{"compound": "YPtAu2", "space_group": "I-4m2", "system": "neutral Y-on-Au antisite (site 2 of 2), 36-atom cell", "method": "r2SCAN meta-GGA", "near-Fermi-level density of states (DOS, window half-width ≈ 0.4 eV) [states/eV per atom]": 0.348}
{"compound": "hexagonal Y₆GaSb₂(101̄0)", "space_group": "#189", "system": "film 21.2 angstroms in thickness", "method": "PET-OMat-S (machine-learned potential)", "γ_surf [J/m^2]": 0.78}
{"compound": "tetragonal MgCd₂HgTe₄", "space_group": "#82", "system": "As replacing Te (As_Te), on 1 of 16 sublattice sites", "method": "HSE06 hybrid DFT", "calculated ε(lowest unoccupied) − ε(highest occupied) [eV]": 0.000}
{"compound": "Mo2Sb3", "space_group": "C2/m", "method": "PET-MAD-S 1.6 (machine-learned potential)", "bulk modulus K [GPa]": 61}
{"compound": "chalcopyrite AgAlS₂", "space_group": "#122", "system": "Cd replacing Ag (Cd_Ag), on 1 of 8 sublattice sites", "method": "optPBE-vdW", "remark": "doubtful: it includes the strain energy of another functional's geometry", "energy of substitution [eV]": 0.83}
{"compound": "trigonal InSiS₃", "space_group": "#162", "method": "DD-r²SCANH", "calculated bandgap energy [eV]": 2.64}
{"compound": "monoclinic Ba₃ZnHgP₄", "space_group": "#8", "method": "vdW-DF-C09", "formation energy [eV atom⁻¹]": -0.92}
{"compound": "orthorhombic Pd₃Te₂(1 1 0)", "space_group": "#63", "system": "film 14.8 angstroms in thickness", "method": "DFT (PBEsol)", "γ_surf [J/m^2]": 0.85}
{"compound": "LaAuO", "space_group": "P4/nmm", "method": "DFT (PBEsol)", "formation energy [eV atom⁻¹]": -2.20}
{"compound": "hexagonal Zr₆SnBi₂", "space_group": "#189", "method": "DFT (PBEsol)", "formation energy [eV atom⁻¹]": -0.44}
{"compound": "BeCd3Te4", "space_group": "I-42m", "system": "(100) surface, 6.3 Å film", "method": "DFT (PBEsol)", "E_vac − E_CBM [eV]": 4.45}
{"compound": "tetragonal CrBO₄(1 0 0)", "space_group": "#82", "system": "film 4.6 angstroms in thickness", "method": "r2SCAN meta-GGA", "max. atomic spin moment ms [μB]": 1.110}
{"compound": "orthorhombic TiMo₃(0 1 0)", "space_group": "#65", "system": "film 9.0 angstroms in thickness", "method": "DFT (PBEsol)", "calculated bandgap energy [eV]": 0.00}
{"compound": "NaAuPbTe2", "space_group": "P-1", "system": "Sn substituting for Pb, 1 in 6", "method": "DFT (PBEsol)", "calculated largest gap near EF [eV]": 0.717, "calculated ε(lowest unoccupied) − ε(highest occupied) [eV]": 0.717}
{"compound": "BaTiO3", "space_group": "C2221", "system": "Br substituting for O (site 5 of 5), 1 in 18", "method": "r²SCAN+D3(BJ)-ATM", "calculated largest gap near EF [eV]": 2.526, "calculated ε(lowest unoccupied) − ε(highest occupied) [eV]": 0.000, "experiment": "undoped BaTiO3 (perovskite, P4mm): band gap = 3.3 eV (approximate)"}
{"compound": "tetragonal VAu₆Ag", "space_group": "#123", "system": "neutral Au-on-vanadium antisite (Au_V), 32-atom supercell, referenced to the pure elements", "method": "DFT (PBEsol)", "energy of formation [eV]": -0.29}
{"compound": "rhombohedral VIn₂AlO₆", "space_group": "#146", "system": "neutral O monovacancy (v_O) (site 2 of 2), 40-atom supercell, referenced to the pure elements", "method": "r2SCAN meta-GGA", "energy of formation [eV]": 4.63}
{"compound": "TaW3Mo8", "space_group": "Immm", "system": "(001) surface, 9.4 Å film", "method": "EAM (force field)", "γ_surf [J/m^2]": 2.35}
{"compound": "tetragonal IrCuZnGa(1 0 0)", "space_group": "#119", "system": "film 5.7 angstroms in thickness", "method": "DFT (PBEsol)", "γ_surf [J/m^2]": 1.72}
{"compound": "orthorhombic TaMoSi", "space_group": "#62", "method": "SevenNet-l3i5 (machine-learned potential)", "lowest zone-center optical phonon frequency (negative if imaginary) [cm^-1]": 83.58}
{"compound": "orthorhombic NaBa₂Ni₃O₆", "space_group": "#69", "system": "neutral native Na interstitial (Naᵢ), supercell of 24 atoms", "method": "r2SCAN meta-GGA", "cell spin magnetic moment [μB]": 1, "max. atomic spin moment ms [μB]": 0.324}
{"compound": "hexagonal Ti₅P₃", "space_group": "#193", "method": "r2SCAN meta-GGA", "near-Fermi-level density of states (DOS, window half-width ≈ 0.4 eV) [states/eV per atom]": 0.795}
{"compound": "tetragonal Ti₂Ni₂Sn(1 0 0)", "space_group": "#136", "system": "film 13.5 angstroms in thickness", "method": "GAM", "remark": "doubtful: it includes the strain energy of another functional's geometry", "γ_surf [J/m^2]": 2.18}
{"compound": "GdIr2Si2", "space_group": "I4/mmm", "system": "(100) surface, 4.0 Å film", "method": "r2SCAN meta-GGA", "remark": "not the ground state", "work function φ [eV]": 4.49}
{"compound": "CaZnAsCl", "space_group": "R-3m", "system": "sheet, 1 layer", "method": "r²SCAN+D4", "ionisation energy [eV]": 5.03}
{"compound": "TiTa", "space_group": "P4/nmm", "system": "(001) surface, 12.9 Å film", "method": "HSE06 hybrid DFT", "remark": "doubtful: it includes the strain energy of another functional's geometry", "γ_surf [J/m^2]": 1.51}
{"compound": "antifluorite Li₂S(1 1 0)", "space_group": "#225", "system": "film 16.1 angstroms in thickness", "method": "DFT (PBEsol)", "γ_surf [J/m^2]": 0.58}
{"compound": "orthorhombic MgPd₂Au₅", "space_group": "#55", "system": "neutral Au-on-Pd antisite (Au_Pd), supercell of 32 atoms", "method": "AM05", "near-Fermi-level density of states (DOS, window half-width ≈ 0.4 eV) [states/eV per atom]": 0.277}
{"compound": "Cs3RbPd2H4", "space_group": "Amm2", "method": "DFT (PBEsol)", "bulk modulus K [GPa]": 15}
{"compound": "tetragonal U₂Ir₂In", "space_group": "#127", "method": "TM", "near-Fermi-level density of states (DOS, window half-width ≈ 0.2 eV) [states/eV per atom]": 1.700, "spin polarization near the Fermi level [%]": 41.08, "max. atomic spin moment ms [μB]": 1.369}
{"compound": "tetragonal Y₅GeTe₄(0 0 1)", "space_group": "#87", "system": "film 6.0 angstroms in thickness", "method": "HSE06 hybrid DFT", "work function φ [eV]": 3.25}
{"compound": "tetragonal YScAg₄(1 0 1)", "space_group": "#123", "system": "film 10.0 angstroms in thickness", "method": "DFT (PBEsol)", "work function φ [eV]": 4.29}